When Hg2Mg4SeTe5 (space group P3m1) (+0.8% uniaxial strain along [11-20]) is calculated with GW (G0W0@r2SCAN), the calculated direct gap Eg,dir is 0.770 eV.
We ran r2SCAN+rVV10 on BaMn2Bi2 (space group I4/mmm, No. 139) (external pressure of 1 GPa) and found that its calculated direct gap Eg,dir is 0.545 eV.
We ran AM05 on Rb2HfCl4Br2 (space group I4/m, No. 87) and found that its calculated direct gap Eg,dir is 3.705 eV.
We ran SCAN+rVV10 on MgSc2SnO6 (space group R3, No. 146) (external pressure of 4 GPa) and found that its calculated direct gap Eg,dir is 4.636 eV.